DFT results

Task: estimate the GGA-PBEsol result for a vanadium-for-Ti substitution (site 1 of 3) in ZrTi$_{3}$O$_{8}$ (zirconium titanium oxide) (Pm) (site fraction 1/6).
Answer: energy of substitution 2.39 eV

Q: What does MACE-MPA-0 (machine-learned potential) give for MgGeSn$_{2}$O$_{6}$ (R3)?
A: The heat of formation is -1.80 eV atom⁻¹.

Experiment gives Cr (bcc, Im-3m) a mean surface energy of 2.2 J/m².
Q: What does MACE-MPA-0 (machine-learned potential) give for a (110)-oriented surface of alpha-chromium metal (10.1 Å slab)?
A: The surface energy per unit area is 3.07 J/m^2.

Task: estimate the LDA result for a (100)-oriented surface of Sr-Ag-Sn compound SrAg$_{2}$Sn$_{2}$ (I4/mmm) (6.9 Å slab) (remark: doubtful).
Answer: density of states within about 0.2 eV of the Fermi energy 0.485 states/eV per atom

Q: What does PET-OMAD-S (machine-learned potential) give for Si$_{2}$GeC (P$\bar{4}$m2)?
A: The bulk modulus B$_{0}$ is 123 GPa.

Q: What does PET-OMat-S (machine-learned potential) give for Ga2Al4P3Sb3 (Pm)?
A: The cell volume per atom is 25.2 A^3/atom.

Task: estimate the MACE-MPA-0 (machine-learned potential) result for CoAgCu (I4mm) (remark: without LO-TO splitting).
Answer: maximum zone-center phonon frequency (no LO-TO splitting) 198 cm⁻¹

Task: estimate the GGA-PBEsol result for a (001)-oriented surface of NaMgAs (sodium magnesium arsenide) (P4/nmm) (7.2 Å slab) (remark: doubtful: it includes the strain energy of another functional's geometry).
Answer: surface energy per unit area 0.29 J/m^2